First-principles data

[optB88-vdW//rev-vdW-DF2] CH3CH(CH)CH3 adsorbed on CoAl(110) exposing both Al and Co atoms (remark: the same calculation in rev-vdW-DF2 missed its lab check; some starts fell apart, so it may be short-lived): reaction energy of formation from gaseous CH4 and gaseous H2 = 2.33 eV
[r²SCAN] O interstitial in amorphous InGaZnO4, at a site where it rests at charge 0 as a peroxide ion, with O bonded to Ga at 1.94 Å, In at 2.21 Å, and O bonded to In at 2.10 Å, Zn at 2.17 Å, Fermi level at the conduction band minimum, against ½O2 (remark: a learned potential made the glass; not checked against measurements, and a related check on crystals missed; a single hole may be bound too weakly; one site in one model): ΔE_f (charge -1) = -0.41 eV